{"formula": "SnS-type Si2STe monolayer, SiS side up and SiTe side down", "case": "uniform polarization reversal at fixed lattice", "xc": "PBEsol", "remark": "not checked against measurements; the gap closes away from the polar form, so it's sensitive to the k-mesh", "activation barrier for polarization switching [meV per 4-atom cell]": 145.03}
{"formula": "one monolayer of SiGeS2 in the SnS structure type, oriented with Si,S above and Ge,S below", "case": "uniform polarization reversal at fixed lattice", "xc": "r2SCAN", "remark": "not checked against measurements; the gap closes away from the polar form, so it's sensitive to the k-mesh", "activation barrier for polarization switching [meV per 4-atom cell]": 977.41}